Calculated properties

We ran a learned potential, quasi-harmonic to first order, on a structure that the potential relaxed and DFT didn't on Cr2 O6 W1 (P-31m) and found that its MLIP-predicted c-axis CTE at 300 K is 5.2 ppm/°C.
We ran r²SCAN on Mn2 N3 Ta1 (Cc) and found that its E_f is -0.88 eV atom⁻¹.
We ran HSE on Bi2 O3 S2 Sr2 (C2) and found that its calculated minimum direct band gap is 2.59 eV.
We ran r2SCAN+U+rVV10 on H2 Mn2 O7 Sr3 (C2) and found that its magnetization M is 0.00 μB per atom.
When As2 Ca1 Ga1 In1 (P-3m1) is calculated with GGA-PBE, the cell volume per atom is 25.6 A^3/atom.
We ran r²SCAN on LuRu2 (Fd-3m) and found that its largest local moment is 0.19 μB, its saturation magnetization is 0.07 T, its absolute spin polarisation at the Fermi level is 41 % and its ferromagnetic stabilization energy relative to the lowest competing magnetic order is 3 meV per magnetic atom.
We ran r²SCAN on C5 Th7 (Immm) and found that its shear modulus is 34 GPa and its E is 89 GPa.
We ran r²SCAN on BaPbHgF6 (P3m1) and found that its r2SCAN-calculated ε_inf is 2.90.
We ran r2SCAN+U+rVV10 on TiCl3 (Cc) and found that its magnetization M is 0.00 μB per atom.
When LiGaSe2 (Pna21) (ion: Li, by: vacancy) is calculated with the learned potential PET-MAD (on structures that it relaxed and DFT didn't), the E_m for Li vacancy migration (ML potential) is 0.33 eV and the E_m(V_Li) for 3D percolation (MLIP) is 0.54 eV.
When Cl1 F3 Sr2 (P-3m1) is calculated with r²SCAN, the E_f is -3.87 eV atom⁻¹.
When orthorhombic nickel germanide (Pnma) is calculated with r2SCAN+rVV10, the magnetization M is 0.00 μB per atom.
We ran r2SCAN+rVV10 on Cs1 K3 Te1 (Pm-3m) and found that its calculated VBM–CBM gap is 0.00 eV.
We ran G₀W₀@r2SCAN on lutetium oxyhydride (P4₂/mmc) (start: r²SCAN) and found that its minimum direct G0W0 band gap (r2SCAN starting point) is 5.18 eV and its direct QP gap minus fundamental QP gap (G_0W_0 from r2SCAN) is 0.60 eV.
When As1 Nb1 V1 (P4/nmm) is calculated with r²SCAN, the magnetization M is 0.00 μB per atom.
We ran r²SCAN on Na4Hg3F13 (P-1) and found that its cell volume per atom is 14.8 A^3/atom.
We ran r²SCAN on Co1 Fe1 O2 (Aem2) and found that its E_f is -1.16 eV atom⁻¹.
We ran r²SCAN on La1 Pt1 Sb1 (F-43m) and found that its calculated minimum direct band gap is 0.31 eV.
We ran r2SCAN+rVV10 on Bi1 Rh1 Te1 (P2₁3) and found that its theoretical density is 10.45 g/cm3, its decomposition energy (negative if stable) is -81 meV per atom and its E_coh is 4.06 eV atom⁻¹. Experimentally, Bi1 Rh1 Te1 (pyrite type) has a density of 10.61 g/cm³ (298 K, X-ray density).
We ran r2SCAN+rVV10 on V2Mo2O11 (C2/m) and found that its calculated VBM–CBM gap is 0.95 eV.
We ran LDA on KLaCu2Sb2 (P-3m1) and found that its E_f is -0.58 eV atom⁻¹.
When F6 Gd1 Rh1 (R-3) is calculated with GGA-PBE, the largest local moment is 6.78 μB, the saturation magnetization is 0.59 T and the ferromagnetic stabilization energy relative to the lowest competing magnetic order is 0.0 meV per magnetic atom.
When K4 O4 Zr1 (P-43m) is calculated with HSE, the E_f is -1.78 eV atom⁻¹.
When Cs1 K1 O2 (Imm2) is calculated with HSE, the calculated minimum direct band gap is 3.39 eV.
When Sr3SnH2 (Cmcm) is calculated with r2SCANh, the cell volume per atom is 27.1 A^3/atom.
When Rb2AgIrBr6 (P-3m1) is calculated with r2SCAN+rVV10, the E_f is -1.04 eV atom⁻¹.
We ran r2SCAN+rVV10 on K1 Na1 P3 (Fmmm) and found that its theoretical density is 2.15 g/cm3, its decomposition energy (negative if stable) is 17 meV per atom and its E_coh is 3.03 eV atom⁻¹.
When Li1 Na5 O3 (Cm) is calculated with GGA-PBE, the E_f is -1.27 eV atom⁻¹.
We ran HSE on Ba2 N1 O3 Ta1 (Immm) and found that its calculated VBM–CBM gap is 1.87 eV.
We ran r2SCAN+rVV10 on As6 Ru5 Ti6 (Amm2) and found that its magnetization M is 0.00 μB per atom.
We ran r2SCAN+U+rVV10 on Ba1 Ca1 Co2 O5 (P4/nbm) and found that its magnetization M is 0.00 μB per atom.
When As3 Cs1 Mg2 Mn2 (P4mm) is calculated with r2SCAN+rVV10, the cell volume per atom is 24.9 A^3/atom.